When Pt₇Al intermetallic (space group Fm3̄m, no. 225) is calculated with r²SCAN+SOC, the formation energy is -0.33 eV per atom.